With r2SCAN, we obtain for a Pt atom occupying an Al lattice site (Pt_Al) in ordered Sc0.125Al0.875N (No. 8) (an ordered alloy, on the 2a site with 4 N neighbours at a mean 1.91 Å) a distance from the Pt atom to its nearest neighbour, N (charge -2) of 2.08 Å, a displacement of the Pt atom from the lattice site (charge -2) of 0.54 Å, a distance from the Pt atom to its nearest neighbour, N (charge -3) of 2.13 Å and a displacement of the Pt atom from the lattice site (charge -3) of 0.60 Å.